MgCdHg₂Se₄ (I4̄2m), -1.6% uniaxial deformation along [100] / GW (G0W0 from r2SCAN) / calculated minimum vertical band gap: 1.057 eV
K2Mg2PBi (P4mm) / r2SCAN+D4 / formation energy: -0.6 eV atom⁻¹
LaPd₂Au (R3̄m) / PET-OMAD-S (machine-learned potential) (remark: without LO-TO splitting) / ω_max(Γ): 169 cm-1
AgPtNiZn (I4̄m2), with the lattice vectors of MgPtNiZn / v2-sregTM / magnetic moment: 0.0 μB per atom
TaPd₂Pt (P4/mmm) / PBEsol / average volume per atom: 15 Å³/atom
SrCaSc4O8 (F-43m), +2.25% biaxial strain in the (110) plane, other dimensions held / r²SCAN / energy relative to the unstrained structure: 13.42 meV per atom / ⟨σ∥⟩ (tension positive): 6.656 GPa
CsKAg₂Te₂ (P3̄m1) / r2SCAN+D3(BJ) / harmonic average of the effective mass of holes over crystal directions: 0.190 m₀
copper molybdate-III (P1̄), (010) in-plane biaxial strain of -4.5% / LDA (remark: not the ground state) / magnetic moment: 0.0 μB per atom
VClBr₃ (Pmn2₁), at 1 GPa / sX-LDA / calculated band gap: 1.7 eV
LaZnPO (R-3m), -3% uniaxial strain along [11-20] / r²SCAN (remark: without LO-TO splitting) / ω_max(Γ): 411 cm-1
rock-salt tantalum carbide / TPSS / calculated band gap: 0.0 eV
ScSn₂NbO₆ (Amm2) / HSE06 / calculated minimum vertical band gap: 3.355 eV